Calculated properties

* eta-AuSn4 (Ccce): r²SCAN plasma energy ħω_p 5.35 eV, Fermi-surface rms average of v_F 7.96 ×10⁵ m/s, λ × ρ_0 15.0 ×10⁻¹⁶ Ω m², smallest intraband plasma frequency 5.22 eV, largest principal plasma frequency 5.55 eV, electrical resistivity times electron mean free path (ρ·λ) for transport along the best axis 13.5 ×10⁻¹⁶ Ω m²